DFT results

Ag₁₀P₂S₈I₃Cl (Cm, No. 8) by PBE -> energy of mixing from Ag5PS4Cl2 and Ag5PS4I2 in the Amm2 structure -0.806 meV/atom